Simulation summary

RPBE//rev-vdW-DF2 gives Ir(C2H4)2(acac) adsorbed on Ir(211) precovered with 1.6 acac per nm² (1.82 nm² cell, acac: acetylacetonate) (remark: the same calculation in rev-vdW-DF2 missed its lab check on clean surfaces; the layer has a lower arrangement that the search missed; the search may have missed a lower arrangement of the layer) an energy of adsorption (negative = exothermic) of 0.26 eV.

RPBE-D3//r2SCAN+rVV10 predicts that MoO2Cl2 on a GaAs(100)-(2×2) surface terminated by As-S heterodimers (molecular adsorbate, areal density 0.78 nm⁻²) (remark: not checked against measurements) has an adsorption energy, defined as E(adsorbate/surface) − E(surface) − E(free adsorbate) of -0.68 eV.

RPBE//rev-vdW-DF2 predicts that SiH2Cl2 adsorbed on Si-terminated MnP-type RhSi(011) (axes b < a < c) precovered with 4.4 PF3 per nm² (1.58 nm² cell) (remark: the same calculation in rev-vdW-DF2 missed its lab check on clean surfaces) has an energy of adsorption (negative = exothermic) of 0.15 eV.

r2SCAN+rVV10//rev-vdW-DF2 gives a Ti(C6H6)2 surface species on C54-TiSi2(131) with Si and Ti in the outermost layer (axis lengths a < b < c) (remark: the same calculation in rev-vdW-DF2 missed its lab check) an energy of adsorption (negative = exothermic) of -1.49 eV and a formation energy w.r.t. Ti(s) + CH4(g) + H2(g) of 12.83 eV.

r2SCAN+rVV10//rev-vdW-DF2 predicts that N2H4 adsorbed on Rh(111) precovered with 1.3 (Cp) per nm² (1.57 nm² cell) (remark: the same calculation in rev-vdW-DF2 missed its lab check on clean surfaces; the slab's lower magnetic state isn't used) has an energy of adsorption (negative = exothermic) of -1.48 eV.

RPBE//rev-vdW-DF2 gives AlH(CH3)2(ads) on (Al,Ir)-terminated IrAl(110) with Cl preadsorbed at 7.8 nm⁻² (slab area 1.02 × 10⁻¹⁴ cm² per cell) (remark: the same calculation in rev-vdW-DF2 missed its lab check on clean surfaces; an adsorbed state may be short-lived; it may split as it lands) an energy of adsorption (negative = exothermic) of -0.70 eV.

rev-vdW-DF2 gives In(CH3)3/RuO2(110) (clean surface) (molecular adsorbate, areal density 0.85 nm⁻²) (remark: the same calculation in r2SCAN+rVV10 missed its lab check; at best metastable, as a reacted form is lower in r2SCAN+rVV10) an adsorption energy, defined as E(adsorbate/surface) − E(surface) − E(free adsorbate) of -1.31 eV.

RPBE-D3//r2SCAN+rVV10 gives CF2 adsorbed on AlN(0001), with OH on three in four of the top Al atoms and H2O on the rest (coverage 1.00 per nm², intact) (remark: not checked against measurements; the slab has an unscreened polarization field; the surface is metastable, as it has a lower form; at best metastable, as a reacted form is lower in r2SCAN+rVV10) an adsorption energy, defined as E(adsorbate/surface) − E(surface) − E(free adsorbate) of -0.25 eV.

r2SCAN+rVV10//rev-vdW-DF2 predicts that Cl adatom on Si-terminated IrSi(011) (b < a < c setting) with 2.5 CH2CHCH2 nm⁻² preadsorbed (slab area 1.57 × 10⁻¹⁴ cm² per cell) (remark: the same calculation in rev-vdW-DF2 missed its lab check on clean surfaces) has an energy of adsorption (negative = exothermic) of -3.18 eV and an adsorption energy relative to that on the clean surface (positive = destabilized) of 0.62 eV.

rev-vdW-DF2 gives HI on Si-terminated tetragonal WSi2(112) in the presence of preadsorbed fluorine (14.5 × 10¹⁴ atoms/cm²) (slab area 1.24 × 10⁻¹⁴ cm² per cell) (remark: this method missed its lab check on clean surfaces; the surface itself rearranges; the layer rearranges into a lower form than its reference; the layer has a lower arrangement that the search missed; may include a further rebuilding of the surface) an energy of adsorption (negative = exothermic) of -0.24 eV.

rev-vdW-DF2 predicts that adsorbed Si2H6 on the Ni-terminated δ-phase Ni2Si(100) slab (lattice parameters b < a < c) with a preadsorbed CO coverage of 5.7 nm⁻² (slab area 1.05 × 10⁻¹⁴ cm² per cell) (remark: this method missed its lab check on clean surfaces; an adsorbate has partly split; it may split as it lands) has an energy of adsorption (negative = exothermic) of -1.51 eV and an adsorption energy relative to that on the clean surface (positive = destabilized) of 1.49 eV.

ωB97M-V//r2SCAN+rVV10 predicts that CO/β-Si3N4(0001) with 6.0 Cl nm⁻² and 6.0 NH nm⁻² (molecular adsorbate, areal density 0.67 nm⁻²) (remark: not checked against measurements) has an adsorption energy, defined as E(adsorbate/surface) − E(surface) − E(free adsorbate) of -0.10 eV.